According to r²SCAN, A15 V3Ge in Pm-3n, No. 223 has an absorption cross section per unit volume of a small sphere in water from 400 to 700 nm of 11 μm²/μm³ and an absorption cross section per unit volume of a small sphere in water from 700 to 1350 nm of 3.4 μm²/μm³.
At the r²SCAN level, Rh8In in I4/mmm, No. 139 shows an absorption cross section per unit volume of a small sphere in water from 400 to 700 nm of 8.7 μm²/μm³ and an absorption cross section per unit volume of a small sphere in water from 700 to 1350 nm of 1.9 μm²/μm³.
According to r²SCAN, Li2CuSn in F-43m has an absorption cross section per unit volume of a small sphere in water from 400 to 700 nm of 29 μm²/μm³ and an absorption cross section per unit volume of a small sphere in water from 700 to 1350 nm of 2.5 μm²/μm³.
At the r²SCAN level, YZrCu in Cmcm, No. 63 shows an absorption cross section per unit volume of a small sphere in water from 400 to 700 nm of 18 μm²/μm³ and an absorption cross section per unit volume of a small sphere in water from 700 to 1350 nm of 5.7 μm²/μm³.
At the r²SCAN level, Sr4Mg3Ir2 in C2/m, No. 12 shows an absorption cross section per unit volume of a small sphere in water from 400 to 700 nm of 28 μm²/μm³ and an absorption cross section per unit volume of a small sphere in water from 700 to 1350 nm of 7.5 μm²/μm³.
According to r²SCAN, ScCo2B2C in I4/mmm has an absorption cross section per unit volume of a small sphere in water from 400 to 700 nm of 17 μm²/μm³ and an absorption cross section per unit volume of a small sphere in water from 700 to 1350 nm of 4.1 μm²/μm³.
According to r²SCAN, BaMg2AgZn in I4mm, No. 107 has an absorption cross section per unit volume of a small sphere in water from 400 to 700 nm of 26 μm²/μm³ and an absorption cross section per unit volume of a small sphere in water from 700 to 1350 nm of 4.1 μm²/μm³.
At the r²SCAN level, Ca2Au8Sn in C2/m, No. 12 shows an absorption cross section per unit volume of a small sphere in water from 400 to 700 nm of 21 μm²/μm³ and an absorption cross section per unit volume of a small sphere in water from 700 to 1350 nm of 4.0 μm²/μm³.
At the r²SCAN level, Cu8ZnAl2 in P-1, No. 2 shows an absorption cross section per unit volume of a small sphere in water from 400 to 700 nm of 25 μm²/μm³ and an absorption cross section per unit volume of a small sphere in water from 700 to 1350 nm of 0.86 μm²/μm³.
At the r²SCAN level, BaIr6Ga12 in R-3m, No. 166 shows an absorption cross section per unit volume of a small sphere in water from 400 to 700 nm of 14 μm²/μm³ and an absorption cross section per unit volume of a small sphere in water from 700 to 1350 nm of 7.3 μm²/μm³.
At the r²SCAN level, CaPt2Zn3 in P6/mmm shows an absorption cross section per unit volume of a small sphere in water from 400 to 700 nm of 30 μm²/μm³ and an absorption cross section per unit volume of a small sphere in water from 700 to 1350 nm of 4.2 μm²/μm³.
At the r²SCAN level, ZrNb5C4 in C2/m, No. 12 shows an absorption cross section per unit volume of a small sphere in water from 400 to 700 nm of 13 μm²/μm³ and an absorption cross section per unit volume of a small sphere in water from 700 to 1350 nm of 4.6 μm²/μm³.